First-principles data

A (010) slab of In2Ga3N3As2 (Cm) (7.2 Å film) was studied in r2SCAN meta-GGA, where its IP equals 5.3 eV.
Within r2SCAN meta-GGA, a (110) slab of tin(II) sulfide (I4/m) (11.8 Å film) is found to have an IP of 5.5 eV. Measurements on SnS (Pnma) find an ionisation energy of 4.71 eV (single crystal, 300 K, XPS).
The (100) surface of Ca3HfZr2N6 (C2/m) (14.1 Å film) was studied in r2SCAN meta-GGA, where its IP equals 3.4 eV.
Within r2SCAN meta-GGA, a (100) slab of AcZn2VN4 (I-42m) (8.0 Å film) is found to have an IP of 5.2 eV.
A (11-20) slab of Pb3Se2Te (P-3m1) (8.8 Å film) was studied in HSE12s, where its IP equals 5.1 eV.
Within r2SCAN meta-GGA, the (010) surface of Ag3Cd2BiO6 (C2/m) (15.2 Å film) is found to have an IP of 5.1 eV.
Within DFT (PBEsol), a (11-20) slab of lanthanum scandate (P-6m2) (14.8 Å film) is found to have an IP of 4.8 eV.
A (100) slab of LiBaGaP2 (C2/m) (16.2 Å film) was studied in DFT (PBEsol), where its IP equals 3.3 eV.